| crystal | system | method | ground-state partial charge on Ir from Bader analysis [e] | final-state Bader charge of Ir, including the core-hole charge [e] |
|---|---|---|---|---|
| bare Ir(111) slab | surface Ir atom (bonded to 9 Ir, and to Ti of the adsorbate; level with the adsorbate-free surface's top heavy atom) beside intact adsorbed TiF4, at a coverage of 0.98/nm² | r²SCAN on r²SCAN+rVV10 geometries | -0.39 | -0.51 |